DFT results

According to PBE0-D3(BJ)/SMD//B3LYP-D4 with no outer waters, the aqueous conversion of [Pb(NO3)2(H2O)2] (roughly pentagonal pyramidal, singlet, ligand bound by 4 O) to [Pb(NO3)2(H2O)4] (pentagonal pyramidal, singlet, ligand bound by 2 O) (balanced by liquid water; ligand, in any protonation state: nitrate) (remark: not checked against measurements; a structure keeps a stray imaginary mode) has a standard ΔG at 25 °C of 15.8 kJ/mol.